Calculations on ZnS(100) [F-43m] on Cu2ZnGeS4(001) [I-42m] with r2SCAN+rVV10 yield an interface separation energy of 1.45 J/m^2, a shortest nearest-neighbour distance across the interface of 2.25 Å and an interface dipole potential of 0.736 eV. Calculations on CrB4(101) [Pnnm] on BaMg2As2(0001) [P-3m1] with r2SCAN+rVV10 (remark: this method failed a lab check: work of separation) yield an interface separation energy of 1.17 J/m^2. Calculations on P-3m1 SrZn2P2(0001) on P-3m1 SrMg2Bi2(0001) with r2SCAN+rVV10 yield an interface separation energy of 0.860 J/m^2, a shortest nearest-neighbour distance across the interface of 2.66 Å and an interface dipole potential of 0.669 eV. With r2SCAN+rVV10, we obtain for GaP(110) [F-43m] on FeP2(101) [Pnnm] an interface separation energy of 1.60 J/m^2, a shortest nearest-neighbour distance across the interface of 2.18 Å and an interface dipole potential of -0.150 eV. Calculations on RbCl(100) [Fm-3m] on Rb2CaH4(001) [I4/mmm] with r2SCAN+rVV10 yield an interface separation energy of 0.372 J/m^2, a shortest nearest-neighbour distance across the interface of 2.98 Å and an interface dipole potential of 0.567 eV. With r2SCAN+rVV10, we obtain for Fm-3m CsF(100) on Immm CsS(011) an interface separation energy of 0.231 J/m^2, a shortest nearest-neighbour distance across the interface of 3.04 Å and an interface dipole potential of 0.0836 eV. Calculations on HoNiSb(110) [F-43m] on Gd3NbO7(100) [Cmcm] with r2SCAN+rVV10 yield an interface separation energy of 1.67 J/m^2, a shortest nearest-neighbour distance across the interface of 2.14 Å and an interface dipole potential of 2.95 eV. Calculations on B(10-11) [R-3m] on SrMg2As2(0001) [P-3m1] with r2SCAN+rVV10 yield an interface separation energy of 1.53 J/m^2, a shortest nearest-neighbour distance across the interface of 2.20 Å and an interface dipole potential of 1.71 eV.